Simulation summary

We ran LAK on KNaGa₂Si₂ in P4mm (remark: doubtful) and found that its density of states within about 0.2 eV of the Fermi energy is 0.130 states/eV per atom.
When Mg₂Sc₂Ag₃Zn in P-4m2 is calculated with r2SCAN+SOC, the density of states within about 0.2 eV of the Fermi energy is 0.587 states/eV per atom.
We ran HSE06 on LaPt₂Ge₂ in I4/mmm (in the unit cell of LaNi₂Ge₂) and found that its density of states within about 0.2 eV of the Fermi energy is 0.473 states/eV per atom.
We ran MVS on Bi2N in R-3m and found that its density of states within about 0.2 eV of the Fermi energy is 0.498 states/eV per atom.